First-principles data

At the r²SCAN level, orthorhombic Ag2 Al1 F5 in Immm, no. 71 (at 300 kelvin) shows a heat-carrier mean free path (median) of 2.6 nm, a median group velocity of heat-carrying phonons of 2.3 km/s and a median phonon scattering time for heat-carrying modes of 1.2 ps.
According to r²SCAN, hexagonal C3 Ca3 Ir1 N3 in P6₃/m, no. 176 (at 300 kelvin) has a heat-carrier mean free path (median) of 23 nm, a median group velocity of heat-carrying phonons of 2.4 km/s and a median phonon scattering time for heat-carrying modes of 8.1 ps.
According to r2SCAN+rVV10, AgCd2InS4 in I-42m (at 300 K) has a heat-carrier mean free path (median) of 27 nm, a median group velocity of heat-carrying phonons of 1.7 km/s and a median phonon scattering time for heat-carrying modes of 15 ps.
At the r²SCAN level, BiInO3 in Pnma (at 300 K) shows a heat-carrier mean free path (median) of 16 nm, a median group velocity of heat-carrying phonons of 2.2 km/s and a median phonon scattering time for heat-carrying modes of 7.4 ps.
At the r²SCAN level, monoclinic Ba2 N3 Ta1 in C2/c, no. 15 (at 600 kelvin) shows a heat-carrier mean free path (median) of 7.1 nm, a median group velocity of heat-carrying phonons of 2.0 km/s and a median phonon scattering time for heat-carrying modes of 3.7 ps.
According to r2SCAN+rVV10, monoclinic americium(II) iodide (AmI₂) in P2₁/c, no. 14 (at 300 kelvin) has a heat-carrier mean free path (median) of 16 nm, a median group velocity of heat-carrying phonons of 1.2 km/s and a median phonon scattering time for heat-carrying modes of 11 ps.
According to r²SCAN, rhombohedral O3 Se1 Y3 in R3̄, no. 148 (at 300 kelvin) has a heat-carrier mean free path (median) of 61 nm, a median group velocity of heat-carrying phonons of 3.0 km/s and a median phonon scattering time for heat-carrying modes of 18 ps.
According to r²SCAN, hexagonal lanthana in P3̄m1, no. 164 (at 300 kelvin) has a heat-carrier mean free path (median) of 9.7 nm, a median group velocity of heat-carrying phonons of 2.9 km/s and a median phonon scattering time for heat-carrying modes of 3.6 ps.
According to r2SCAN+U, ScGaCr2O6 in R3 (at 300 K) has a heat-carrier mean free path (median) of 84 nm, a median group velocity of heat-carrying phonons of 4.3 km/s and a median phonon scattering time for heat-carrying modes of 15 ps.
At the r²SCAN level, SnWO4 in P21/c (at 300 K) shows a heat-carrier mean free path (median) of 18 nm, a median group velocity of heat-carrying phonons of 1.8 km/s and a median phonon scattering time for heat-carrying modes of 9.4 ps.
At the r2SCAN+rVV10 level, tetragonal Mn1 P1 Rb1 in P4/nmm, no. 129 (at 600 kelvin) shows a heat-carrier mean free path (median) of 25 nm, a median group velocity of heat-carrying phonons of 2.2 km/s and a median phonon scattering time for heat-carrying modes of 9.3 ps.
At the r2SCAN+rVV10 level, Rb4SiTe4 in P42/nmc (at 300 K) shows a heat-carrier mean free path (median) of 12 nm, a median group velocity of heat-carrying phonons of 1.2 km/s and a median phonon scattering time for heat-carrying modes of 8.2 ps.